Computed values

LDA predicts that Bi2Ir2O7 pyrochlore (under biaxial strain of -0.75% in the (111) plane) has an average DOS within approximately ±0.4 eV of the Fermi level of 0.340 states/eV per atom. SOGGA gives Zr4FeN2 (zirconium iron nitride) [Cmcm] (nonmagnetic calculation) an average DOS within approximately ±0.4 eV of the Fermi level of 0.553 states/eV per atom. r2SCAN gives Pd9Ni2Au intermetallic [P4/mmm] (at 12 gigapascals) an average DOS within approximately ±0.4 eV of the Fermi level of 1.153 states/eV per atom, a spin polarization ratio near the Fermi energy of -46.15 % and a largest single-site spin moment (m_max) of 0.997 μ_B. WC predicts that NiAg2Cu2Ir2 intermetallic [P1] (46% unlike-species pairs, Cm ordering) (remark: doubtful: the average over energy may be far from the value at the Fermi level itself, and can even change the other way) has an average DOS within approximately ±0.4 eV of the Fermi level of 0.838 states/eV per atom.